At the DFT (r2SCAN) level, La2PdZnAs2O2 in P-4m2 (+0.8% uniaxial strain along [100]) (remark: without LO-TO splitting) shows a top zone-centre optical mode of 415 1/cm. At the hybrid DFT (HSE06) level, Zr2AlN in R3m, #160 (keeping the Zr2GaN lattice) shows a DOS near EF (about ±0.2 eV) of 0.323 states/eV per atom and a mean Fermi speed of 5.532 10⁵ m/s. At the DFT (PBEsol) level, ReVB2 in Amm2, #38 shows a bulk modulus of 341 GPa. At the DFT (r2SCAN) level, Lu2Sc2InN5 in R3m, #160 shows a calculated minimum vertical band gap of 1.548 eV. At the DFT (r2SCAN) level, MgCd2Sn2Te5 in I-4m2, #119 shows a calculated minimum vertical band gap of 0.904 eV. According to DFT (PBEsol), Cs2AuBr in Fm-3m, #225 has a lattice constant a of 8.442 Å, a crystal density of 5.991 g/cm3 and a mean NN distance of 3.656 Å. According to WC, CaS2 in Immm (on the lattice of BaS2) has a calculated band gap of 0.40 eV. At the hybrid DFT (HSE06) level, WC-type MoP (strained +1.5% in shear between [11-20] and [1-100]) shows a DOS near EF (about ±0.2 eV) of 0.290 states/eV per atom, a mean Fermi speed of 7.829 10⁵ m/s, a strain energy of 1.305 meV/atom and a τ of 1.990 GPa.